{"formula": "clean tungsten (110) surface", "case": "bis(ethylcyclopentadienyl)ruthenium adsorbed on a full inhibitor layer of trimethoxy(propyl)silane (bound by Si(nPr)(OMe)3 → SiC5H13O2* + CH2O* + ½ H2; 2.0 per nm²), less one molecule per cell,, 1.48 nm² cell", "xc": "rev-vdW-DF2//r²SCAN+rVV10", "remark": "not checked against measurements; the reference layer relaxed to a lower form", "energy of molecular adsorption, with negative values meaning bound [eV]": -1.54}
{"formula": "monoclinic ZrO2(-111), hydroxylated (4.5 bridging OH per nm²)", "case": "HfCl4 adsorbed on a full inhibitor layer of (dimethylamino)trimethylsilane (bound by SiMe3(NMe2) + H* → SiC3H9* + C2H7N; 3.0 per nm²), less one molecule per cell,, 1.33 nm² cell", "xc": "rev-vdW-DF2//r²SCAN+rVV10", "remark": "not checked against measurements; includes a rearrangement of the surface", "energy of molecular adsorption, with negative values meaning bound [eV]": -1.73}
{"formula": "a-Al2O3 with a surface OH coverage of 7.2 per nm²", "case": "H2 adsorbed on a full inhibitor layer of acetylacetone (enol) (bound by Hacac + OH* → C5H7O2* + H2O; 3.6 per nm²), 1.11 nm² cell", "xc": "optB88-vdW//r²SCAN+rVV10", "remark": "r2SCAN+rVV10 missed its lab check on layers' densities and losses; one patch of a glass that a learned potential made; the slab has a lower form", "energy of molecular adsorption, with negative values meaning bound [eV]": -0.18}
{"formula": "amorphous Si3N4 with 4.3×10¹⁴ cm⁻² NH2 and 4.3×10¹⁴ cm⁻² NH", "case": "methoxo(methyl)bis(methylcyclopentadienyl)hafnium adsorbed on a full inhibitor layer of acetic acid (bound by AcOH + NH2* → C2H3O2* + NH3; 4.3 per nm²), less one molecule per cell,, 1.16 nm² cell", "xc": "r²SCAN+rVV10", "remark": "not checked against measurements; one patch of a glass that a learned potential made; the slab has a lower form", "energy of molecular adsorption, with negative values meaning bound [eV]": -1.07}
{"formula": "clean ruthenium (0001) surface", "case": "bis(ethylcyclopentadienyl)ruthenium adsorbed on a full inhibitor layer of bis(dimethylamino)dimethylsilane (bound by SiMe2(NMe2)2 → SiC6H17N2* + ½ H2; 1.9 per nm²), 1.57 nm² cell", "xc": "rev-vdW-DF2//r²SCAN+rVV10", "remark": "not checked against measurements", "energy of molecular adsorption, with negative values meaning bound [eV]": -0.65}
{"formula": "clean copper (111) surface", "case": "tricarbonyl(trimethylenemethane)ruthenium adsorbed on a full inhibitor layer of iodoethane (bound by EtI → C2H5* + I*; 2.7 per nm²), 1.48 nm² cell", "xc": "rev-vdW-DF2//r²SCAN+rVV10", "remark": "not checked against measurements", "energy of molecular adsorption, with negative values meaning bound [eV]": -0.36}
{"formula": "amorphous HfO2 with 6.7 OH per nm²", "case": "tetrakis(dimethylamido)hafnium adsorbed on a full inhibitor layer of ethanethiol (bound by EtSH + OH* → C2H5S* + H2O; 3.3 per nm²), 1.19 nm² cell", "xc": "rev-vdW-DF2//r²SCAN+rVV10", "remark": "not checked against measurements; one patch of a glass that a learned potential made", "energy of molecular adsorption, with negative values meaning bound [eV]": -0.68}
{"formula": "a-TiO2 with a surface OH coverage of 4.1 per nm²", "case": "tris(acetylacetonato)ruthenium adsorbed, 1.46 nm² cell", "xc": "r²SCAN+rVV10", "remark": "not checked against measurements; a lower, reacted state exists; one patch of a glass that a learned potential made", "energy of molecular adsorption, with negative values meaning bound [eV]": -1.51}